Calculated properties

We ran hybrid DFT (HSE06) on Li2SnGeS4 in Cm (-0.5% biaxial strain in the (100) plane) and found that its length of lattice vector a is 8.312 Å, its unit cell dimension b is 9.125 Å, its c-axis length is 5.918 Å, its calculated density is 3.228 g/cm3, its mean nearest-neighbor separation is 2.330 Å and its shortest center-to-vertex distance in the Li coordination polyhedron is 2.463 Å.
We ran DFT (r2SCAN) on BaSbAs in P2$_1$/m (+1% [001] uniaxial strain) and found that its length of lattice vector a is 4.641 Å, its unit cell dimension b is 4.335 Å, its c-axis length is 10.06 Å, its calculated density is 5.601 g/cm3, its mean nearest-neighbor separation is 2.959 Å and its shortest center-to-vertex distance in the Sb coordination polyhedron is 2.906 Å.